* rhombohedral MgYAu4Zn2(11-20) surface (R-3m), t_film = 11.2 Å: BEEF-vdW (remark: doubtful: it includes the strain energy of another functional's geometry) surface energy γ 0.91 J m⁻²
* tetragonal Y5NiSe4(100) surface (I4/m), t_film = 8.9 Å: r²SCAN surface energy γ 1.07 J m⁻²